Crystal  Symmetry  Case  Theory  E_strain [meV per atom]  σ (uniaxial, tension positive) [GPa]
In5GaN6  P3m1, trigonal  +1% strain along the [0001] axis, no transverse cell relaxation  PET-MAD-S 1.6 (machine-learned potential)  1.169  2.498